First-principles data

Formula; Symmetry; Case; Functional; Remark; Result
3C-SiC; F-43m; Ag on Si's site, 3C polytype, charge 0, spin 3/2, about Td symmetry, nucleus: C with 3 Si at 1.85 Å and 1 Ag at 2.14 Å, 2.14 Å from the atom with the most spin, mean of 4 alike; PBEsol on HSE06 geometries; -; "A_iso(¹³C) 9.24 MHz; anisotropic ¹³C HFC A_aniso (A∥ = A_iso + 2A_aniso) 10.3 MHz; Voronoi spin population of the atom 0.374 electrons"
cubic diamond (carbon); -; substitutional Mo impurity, charge +1, spin 1/2, about C2v symmetry, nucleus: C with 4 C at 1.50 to 1.56 Å, 2.63 Å from the atom with the most spin, mean of 4 alike; r2SCAN on HSE06 geometries; in a test radical the isotropic part was over 25% off the all-electron value; "A_iso(¹³C) 28.7 MHz; anisotropic ¹³C HFC A_aniso (A∥ = A_iso + 2A_aniso) 2.33 MHz"